Ta2Ni2Sn intermetallic in Cmmm, No. 65 | PET-OMat-S (machine-learned potential) | incompressibility: 167 GPa
BeSTe2Zn2 in P63mc, No. 186, under biaxial strain of +1.5% in the (11-20) plane | DFT (PBEsol) | strain-induced change in total energy: 3.926 meV/atom | average of the two in-plane principal stresses (tension taken as positive): 1.806 GPa